{"formula": "wolframite-type magnesium molybdate", "case": "Sn_{Mg}, on 1 of 4 sublattice sites", "xc": "PET-OMAD-S+D3(BJ) (machine-learned potential)", "ΔE_sub [eV]": 3.9}
{"formula": "(110)-oriented HfScN₂ surface", "sg": "P4/mmm, No. 123", "case": "film thickness 6.7 Å", "xc": "PET-OMat-S (machine-learned potential)", "specific surface energy [J/m²]": 1.3}
{"formula": "Pt₂CoZr", "sg": "P4/mmm, No. 123", "case": "neutral V_{Zr}, 32 atoms per supercell", "xc": "DFT (r2SCAN)", "average displacement of first-nearest-neighbor atoms away from the defect site [Å]": -0.058, "maximum change in position of a host atom [Å]": 0.076}
{"formula": "Pt₄Ti₃Si₄", "sg": "C2/m, No. 12", "case": "neutral V_{Ti} (14-fold site), relative to the pure elements, supercell of 33 atoms", "xc": "hybrid DFT (HSE06)", "remark": "doubtful: it includes the strain energy of another functional's geometry", "formation energy E_f [eV]": 1.8}
{"formula": "LaSc5Al4", "sg": "P4/mmm", "case": "Ba substituting for La, 1 in 4", "xc": "DFT (r2SCAN)", "density of states N(E) averaged over approximately EF ± 0.4 eV [states/eV per atom]": 0.624}
{"formula": "kesterite copper zinc tin sulfide", "case": "Bi_{Sn}, on 1 of 5 sublattice sites", "xc": "DD-r2SCANH", "calculated largest gap near EF [eV]": 0.818, "calculated HOMO-LUMO gap [eV]": 0.018, "total spin magnetic moment of the cell [Bohr magnetons]": 1, "largest on-site spin moment [Bohr magnetons]": 0.115}
{"formula": "Cu₄ICl₃", "sg": "P-43m, No. 215", "xc": "DFT (LDA)", "conduction-band effective mass [m_e]": 0.24}
{"formula": "(11-20)-oriented MoW₄Nb surface", "sg": "P3m1, No. 156", "case": "film thickness 4.5 Å", "xc": "hybrid DFT (HSE06)", "electron work function [eV]": 4.6}